Computed values

PtSbSe (space group Pmn21), (010) surface, 15.5 Å film by r2SCAN+SOC => density of states within about 0.2 eV of the Fermi level 0.488 states/eV per atom
tetragonal Ti2CrIr (space group P4/mmm, No. 123), neutral antisite titanium on the iridium sublattice, 32-atom cell by PBEsol (remark: doubtful: the average over energy may be far from the value at the Fermi level itself, and can even change the other way) => density of states within about 0.4 eV of the Fermi level 0.983 states/eV per atom